compound, space group, theory, remark, formation energy [eV per atom]
monoclinic Hf₂SnSe₅Te, Cm, DFT (LDA), doubtful: it includes the strain energy of another functional's geometry, -0.89